Computed values

| compound | symmetry | case | theory | volume [Å³/atom] |
|---|---|---|---|---|
| ordered In0.6Al0.4P | I-4m2, #119 | -1% biaxial strain in the (001) plane | PET-OMat-S (machine-learned potential) | 23.8 |